DFT results

DD-RSH-CAM predicts that Ir substituting for Ga (Ir_{Ga}) in beta-Ga₂O₃ [C2/m] (4i Wyckoff site, 6 O neighbours, mean distance 2.00 Å) has a PL FWHM (300 K, hole capture, initial charge 0) of 0.62 eV. PBEsol gives the band of the Si-H stretch of SiH2 bonded to Ge and Si (2 modes per cell) at the reacting site after the step Si2H6(g) → Si2H5* + H* (at two bonded surface atoms (bare Ge and bare Ge)) on H-terminated Ge(110) (apart from the reaction site) (cell covering 1.4 square nanometres) (remark: the product may have lower forms) a mean length of the bonds involved in the stretch of 1.506 Å.